Simulation summary

When Sr$_{2}$Ag$_{3}$AuAl$_{4}$ intermetallic [P$\bar{4}$m2, tetragonal] is calculated with DFT (r2SCAN), the computed band gap is 0.00 eV. When Cu(BF$_{4}$)F [C2/c, monoclinic] is calculated with hybrid DFT (HSE06), the computed band gap is 5.14 eV. When the samarium copper silicide SmCuSi [P6$_{3}$/mmc, hexagonal] is calculated with DFT (r2SCAN) (remark: 4f levels left out), the computed band gap is 0.00 eV. We ran r2SCAN+U on the zinc manganese indium fluoride ZnMnIn$_{2}$F$_{6}$ [Fm$\bar{3}$m, cubic] and found that its computed band gap is 3.09 eV. We ran DFT (r2SCAN) on the lanthanum platinum gallium antimonide La$_{2}$Pt$_{4}$GaSb$_{3}$ [P$\bar{4}$m2, tetragonal] and found that its computed band gap is 0.00 eV. When C$_{2}$H$_{12}$Cl$_{2}$N$_{8}$O$_{10}$Sr [P$\bar{1}$, triclinic] is calculated with hybrid DFT (HSE06), the computed band gap is 6.42 eV. When C$_{2}$H$_{10}$Co$_{2}$F$_{4}$N$_{2}$O$_{6}$P$_{2}$ [C2/c, monoclinic] is calculated with hybrid DFT (HSE06), the computed band gap is 4.90 eV. We ran hybrid DFT (HSE06) on BeGaF5 [C2/c] and found that its computed band gap is 8.93 eV. When the lanthanum vanadium fluoride LaVF$_{5}$ [C2/c, monoclinic] is calculated with hybrid DFT (HSE06), the computed band gap is 3.38 eV. We ran hybrid DFT (HSE06) on KNiAu$_{3}$(CN)$_{6}$ [P312, trigonal] and found that its computed band gap is 2.87 eV. When the barium cobalt fluoride BaCo$_{2}$F$_{6}$ [P$\bar{3}$1m, trigonal] is calculated with hybrid DFT (HSE06), the computed band gap is 5.08 eV. When the barium neodymium molybdenum oxide Ba$_{2}$NdMoO$_{6}$ [C2/m, monoclinic] is calculated with r2SCAN+U (remark: 4f levels left out), the computed band gap is 0.94 eV.